When TiFeRuSi in No. 216 is calculated with r²SCAN, the electron polaron mass is 0.76 m_e.

We ran r2SCAN+rVV10 and r2SCAN on Sn₂TeS₆ in No. 162 and found that its electron polaron mass is 0.88 m_e and its hole polaron mass is 1.9 m_e.

We ran r2SCAN+rVV10 and r2SCAN on YInSe₂ in No. 166 and found that its electron polaron mass is 1.4 m_e.

When Ba2Bi2O2S3 in C2/m is calculated with r2SCAN+rVV10 and r2SCAN, the electron polaron mass is 1.0 m_e.

We ran r2SCAN+rVV10 and r2SCAN on As₂TeSe₂ in No. 12 and found that its electron polaron mass is 0.22 m_e.

When Y₂MgF₈ in No. 12 is calculated with r²SCAN, the electron polaron mass is 1.9 m_e.

We ran r2SCAN+rVV10 and r2SCAN on dibasic lead sulfate (Pb₃O₂(SO₄)) in No. 11 and found that its electron polaron mass is 3.4 m_e.

When Ga₂Ti₂O₇ in No. 14 is calculated with r²SCAN, the electron polaron mass is 15 m_e.

We ran r²SCAN on BaLaGaO₄ in No. 19 and found that its electron polaron mass is 1.8 m_e.

When Ba₃CaNb₂O₉ in No. 164 is calculated with r²SCAN, the electron polaron mass is 1.9 m_e.

When monoclinic AlNbO₄ is calculated with r²SCAN, the electron polaron mass is 4.5 m_e.

When Nb₂MoO₈ in No. 1 is calculated with r²SCAN, the electron polaron mass is 2.6 m_e.

When orthorhombic inverse perovskite Sr₃SiO is calculated with r2SCAN+rVV10 and r2SCAN, the electron polaron mass is 0.21 m_e and the hole polaron mass is 0.28 m_e.

When VFe4AlSi2 in R-3m is calculated with r²SCAN, the electron polaron mass is 3.8 m_e.

When RhSbTe in P213 is calculated with r²SCAN, the electron polaron mass is 1.7 m_e and the hole polaron mass is 0.28 m_e.

We ran r²SCAN on Ca₂NbO₃N in No. 36 and found that its electron polaron mass is 1.6 m_e.